Calculated properties

Within revTPSS, rhombohedral AlB₃N₂Sb₂ [R3m, #160] (remark: doubtful: it includes the strain energy of another functional's geometry) is found to have a formation enthalpy of 0.27 eV/atom.
Within PW91, orthorhombic AlGaB₂N₄ [Amm2, #38] (uniaxially strained by -1% along [001]) (remark: doubtful) is found to have an electron effective mass of 0.65 m_0.
cubic Co₄N (tetracobalt nitride) [Pm3̄m, #221] (spin polarisation off) was studied in GGA-PBE, where its DOS within ~0.4 eV of EF equals 2.212 states/eV per atom.
monoclinic InAlO₃ [Cm, #8] (under biaxial strain of -3% in the (001) plane) was studied in GGA-PBEsol, where its E_strained − E_unstrained equals 12.28 meV atom⁻¹ and its half-trace of the in-plane stress tensor (compression negative) equals -5.446 GPa.
Within PET-OMAD-S (machine-learned potential), cubic PbTiS₃ [Pm3̄m, #221] is found to have a volume per atom of 20.8 Å³/atom.
Within AM05, orthorhombic Pb₂BiNbO₆ [Amm2, #38] (remark: doubtful) is found to have an electron effective mass of 0.63 m_0.
monoclinic Cu₂Sc₂S₃Se [C2, #5] (fixed Cu₂Ga₂S₃Se cell) was studied in GGA-PBEsol, where its average distance from each atom to its closest neighbor equals 2.269 Å and its average distance from the Sc site to its 4 nearest neighbors equals 2.414 Å.
Within GGA-PBEsol, Pb3Ru2S7 [C2/m] (at 1 GPa) is found to have a volume per atom of 20.2 Å³/atom.
Within r²SCAN, NbVO4 [Cmmm] (+0.75% uniaxial strain along [001]) is found to have a DOS within ~0.2 eV of EF of 0.451 states/eV per atom, a spin polarization ratio near the Fermi energy of 96.38 %, a highest spin magnetic moment among all atomic sites of 1.770 μ_B, an E_strained − E_unstrained of 4.392 meV atom⁻¹ and a uniaxial stress (+ tensile, − compressive) of 2.264 GPa.
orthorhombic RbMnPdF₅ [Imma, #74] was studied in PBE+U, where its highest spin magnetic moment among all atomic sites equals 4.640 μ_B.
orthorhombic LiAuS [Fddd, #70] (under biaxial strain of +1% in the (100) plane) was studied in GGA-PBE, where its longest center-to-vertex distance in the Au coordination polyhedron equals 2.334 Å and its strain along the (100) plane normal equals -1.035 %.
Ti4CN3 [P4/mmm] (-2% uniaxial strain along [001]) was studied in GGA-PBE, where its volume per atom equals 9.6 Å³/atom.
tetragonal MnFePt₃Ni₃ [P4̄m2, #115] was studied in SevenNet-l3i5 (machine-learned potential), where its softest optical mode frequency at q = 0 (negative if unstable) equals 59.38 cm⁻¹.
tetragonal Mg₅Se₄Te [I4̄m2, #119] was studied in PET-MAD-S 1.6 (machine-learned potential), where its Hill shear modulus equals 16.98 GPa, its polycrystalline Young's modulus (Hill) equals 45.23 GPa, its C11 equals 72.86 GPa, its C12 equals 24.08 GPa, its C13 equals 38.56 GPa and its C33 equals 56.11 GPa.
Within PET-OMat-S (machine-learned potential), rhombohedral BiInO₃ (bismuth indate) [R32, #155] (under +1.5% shear between [11̄00] and [112̄0]) is found to have an E_strained − E_unstrained of 0.515 meV atom⁻¹ and a shear stress component of 0.730 GPa.
Within GGA-PBE, monoclinic SnSi₃O₈ [C2, #5] (under biaxial strain of -1% in the (001) plane) is found to have an a-axis length of 7.260 Å, a unit-cell edge length b of 7.230 Å, a unit cell dimension c of 7.352 Å, a calculated density of 2.848 g/cc, an average distance from each atom to its closest neighbor of 1.657 Å and a shortest bond length from Si to its first coordination sphere of 1.623 Å.